Q: What does r²SCAN give for HfPbO4 [No. 113]?
A: The mass density is 9.353 g/cm³, the avg. NN distance rNN is 2.098 Å, the unit cell dimension a is 4.893 Å, the lattice parameter c is 6.671 Å and the Pb-site bond length averaged over the 6 nearest neighbours is 2.177 Å.

Q: What does r²SCAN give for In2GaAlP4 [No. 160]?
A: The mass density is 4.062 g/cm³, the avg. NN distance rNN is 2.411 Å, the unit cell dimension a is 4.017 Å, the lattice parameter c is 39.50 Å and the P-site bond length averaged over the 4 nearest neighbours is 2.465 Å.

Task: estimate the r²SCAN result for RhZnCu4 [No. 216].
Answer: mass density 9.435 g/cm³, avg. NN distance rNN 2.495 Å, unit cell dimension a 6.675 Å and Zn-site bond length averaged over the 16 nearest neighbours 2.798 Å

Q: What does r²SCAN give for V3SnN [No. 221]?
A: The mass density is 7.339 g/cm³, the avg. NN distance rNN is 2.172 Å, the unit cell dimension a is 4.013 Å and the Sn-site bond length averaged over the 12 nearest neighbours is 2.837 Å.

Q: What does r²SCAN give for Sr2TlInCl6 [R3]?
A: The mass density is 3.471 g/cm³, the avg. NN distance rNN is 2.936 Å, the unit cell dimension a is 7.802 Å, the lattice parameter c is 19.25 Å and the mean nearest-neighbour (NN) distance of chlorine for a coordination number of 4 is 3.060 Å.

Q: What does r²SCAN give for CsBiS2 [R-3m]?
A: The mass density is 5.478 g/cm³, the avg. NN distance rNN is 3.022 Å, the unit cell dimension a is 4.187 Å, the lattice parameter c is 24.32 Å and the Bi-site bond length averaged over the 6 nearest neighbours is 2.867 Å.

Task: estimate the r²SCAN result for Cs3RbCu2AsP [No. 6].
Answer: mass density 4.495 g/cm³, avg. NN distance rNN 2.908 Å, unit cell dimension a 6.368 Å, cell length b 6.311 Å, lattice parameter c 7.065 Å and ∠(a, c) of the conventional cell 111.1 °

Task: estimate the r²SCAN result for AgPdSn [No. 166].
Answer: mass density 9.054 g/cm³, avg. NN distance rNN 2.714 Å, unit cell dimension a 4.402 Å, lattice parameter c 21.84 Å and Pd-site bond length averaged over the 11 nearest neighbours 2.845 Å

Q: What does r²SCAN give for B3AlN3As [Amm2] (at 1.5 GPa)?
A: The mass density is 4.052 g/cm³, the avg. NN distance rNN is 1.618 Å and the N-site bond length averaged over the 4 nearest neighbours is 1.739 Å.

Q: What does r²SCAN give for SnAgIn [No. 129]?
A: The mass density is 8.191 g/cm³, the avg. NN distance rNN is 3.021 Å, the unit cell dimension a is 3.572 Å, the lattice parameter c is 10.85 Å and the Sn-site bond length averaged over the 10 nearest neighbours is 3.362 Å.

Q: What does r²SCAN give for RuPdAl2 [No. 225]?
A: The mass density is 8.019 g/cm³, the avg. NN distance rNN is 2.600 Å, the unit cell dimension a is 6.005 Å and the Ru-site bond length averaged over the 8 nearest neighbours is 2.600 Å.

Task: estimate the r²SCAN result for Pb4CGe3 [No. 115].
Answer: mass density 7.751 g/cm³, avg. NN distance rNN 2.607 Å, unit cell dimension a 4.292 Å, lattice parameter c 12.31 Å and Pb-site bond length averaged over the 4 nearest neighbours 2.647 Å